Ge₂Si (I4/mmm, No. 139) by PET-OMAD-S (machine-learned potential) -> volume 17.1 Å³/atom